At the LAK with a full core hole on r²SCAN geometries level, the O atom (of those within 4 Å) whose 1s level changes most at an O vacancy (charge +2) in non-crystalline In–Ga–Zn oxide with [In]:[Ga]:[Zn] = 10:1:1 (remark: such values missed their lab check; a learned potential made the glass; some sites aren't minima in HSE06; some sites include a lasting rearrangement of the glass) shows an O K-edge XAS center-of-mass shift vs. the same atom with no defect (avg. of the 8 sites with 3 O–In and 1 O–Zn bonds) of -0.36 eV and a ΔE$_{centroid}$(O K-edge), defect minus pristine at the same atom, mean of 10 sites bonded to 4 In of -0.06 eV.

According to r²SCAN with half a core hole, a hydroxyl's O at interstitial H (charge +1) in amorphous InGaO_x (In/Ga = 1/1) (remark: such values missed their lab check; a learned potential made the glass; some sites include a lasting rearrangement of the glass) has a mean O K-edge XAS centroid shift over 32 sites, relative to the same atom in the defect-free structure of 1.47 eV, a shift in the center of gravity of the O K-edge absorption spectrum relative to the same atom in the defect-free structure, lowest value among 32 sites of 1.09 eV, a first-moment (centroid) shift ΔE of the O K-edge absorption versus the same atom in the defect-free host, highest of 32 sites of 1.90 eV, a 1σ width of the distribution of O K-edge absorption centroid shifts over 32 sites of 0.23 eV, a ΔE$_{centroid}$(O K-edge), defect minus pristine at the same atom, mean of 5 sites bonded to 2 In of 1.44 eV and an O K-edge XAS center-of-mass shift vs. the same atom with no defect (avg. of the 9 sites with 2 O–In and 1 O–Ga bonds) of 1.44 eV.